formula	space group	case	theory	remark	result
ordered Ge₁.₅Si₁.₅N₄	#6	biaxially strained by -1.5% in the (001) plane	DFT-LDA	-	electron effective mass 0.48 mₑ
Ir₄GdB₄	#86	-	PBE+U	-	cell volume per atom 13.0 Å³ per atom
Sn₂In₃CuAg₂	#6	-	PBE+D3	-	density of states within about 0.2 eV of the Fermi energy 0.430 states/eV per atom
AuBSe₂	#156	biaxially strained by -4.5% in the (0001) plane	PBE+D3(BJ)	-	density of states within about 0.2 eV of the Fermi energy 0.205 states/eV per atom; strain energy 62.14 meV per atom; average of the two in-plane principal stresses (tension taken as positive) -13.04 GPa
cesium chromium tribromide (CsCrBr₃)	#12	with the lattice vectors of CsCrCl₃	GGA-PBEsol	-	total magnetic moment per atom 0.80 μ_B/atom
MoW₂TaSe₈	#25	-	rev-vdW-DF2	-	cell volume per atom 20.9 Å³ per atom
GeBi2Te4	-	sheet, +1% biaxial strain in its plane	HSE06@PBE	-	ionization potential 5.42 eV
CdZn3S2Se2	P3m1	-3.6% biaxial strain in the (0001) plane, other dimensions held	GGA-PBE	without LO-TO splitting	maximum zone-center phonon frequency (no LO-TO splitting) 329 cm^-1
Zr5HfCN5	P3m1	+1.5% uniaxial strain along [1-100]	PET-OMat-S (machine-learned potential)	-	cell volume per atom 12.3 Å³ per atom
BiSbSeTe₂	#12	-	HSE06@PBE	-	calculated bandgap 0.40 eV
cubic perovskite cesium calcium fluoride	-	(001) in-plane biaxial strain of +3%, no out-of-plane cell relaxation	GGA-PBE	-	strain energy 9.803 meV per atom; average of the two in-plane principal stresses (tension taken as positive) 2.904 GPa
TaTiC₂	#123	-	GGA-PBE	-	elastic stiffness c13 113.2 GPa; elastic stiffness c33 651.2 GPa; elastic stiffness c44 193.1 GPa; polycrystalline Poisson's ratio ν (Hill average) 0.201; polycrystalline longitudinal sound velocity 7.708 km/s; polycrystalline transverse sound velocity 4.717 km/s